DFT results

Compound  Space group  Theory  Remark  Energy of mixing from LaPb3 and CaPb3 in the Pm-3m structure [meV/atom]
CaLaPb6  No. 225  rSCAN  doubtful: it includes the strain energy of another functional's geometry  3.357